crystal	symmetry	theory	calculated min. direct gap [eV]
UNbO5F	P-1, #2	DFT-HSE06	3.78